Calculated properties

Crystal  Space group  Theory  Result
monoclinic NiSn$_{2}$F$_{6}$  C2/c, #15  r2SCAN+U  n-type DOS effective mass 1.7 m_e; effective density of states in the conduction band at 300 K 5.6e+19 cm^-3; E(next same-spin CB) − E(lowest CB) 0.21 eV; effective mass (holes) 4.3 m_e; density-of-states mass m$_{d}$* for holes 8.2 m_e; effective density of states for holes at T = 300 K 5.9e+20 cm^-3
monoclinic Zn$_{3}$Mn$_{2}$Si$_{4}$O$_{14}$  C2/c, #15  r2SCAN+U  n-type DOS effective mass 3.5 m_e; effective density of states in the conduction band at 300 K 1.7e+20 cm^-3; E(next same-spin CB) − E(lowest CB) 0.02 eV; separation between the spin-up and spin-down conduction band minima 0.96 eV; effective mass (holes) 5.6 m_e; density-of-states mass m$_{d}$* for holes 7.2 m_e
monoclinic C$_{12}$H$_{8}$N$_{4}$S$_{4}$Zn  C2/c, #15  r2SCAN+rVV10  n-type DOS effective mass 9.9 m_e; effective density of states in the conduction band at 300 K 7.8e+20 cm^-3; CB1–CB2 separation 0.00 eV; effective mass (holes) 18 m_e; density-of-states mass m$_{d}$* for holes 15 m_e; effective density of states for holes at T = 300 K 1.4e+21 cm^-3
monoclinic CuV$_{4}$O$_{11}$  Cm, #8  r²SCAN  n-type DOS effective mass 4.1 m_e; effective density of states in the conduction band at 300 K 2.1e+20 cm^-3; E(next same-spin CB) − E(lowest CB) 0.03 eV; separation between the spin-up and spin-down conduction band minima 0.11 eV; effective mass (holes) 8.7 m_e; density-of-states mass m$_{d}$* for holes 6.4 m_e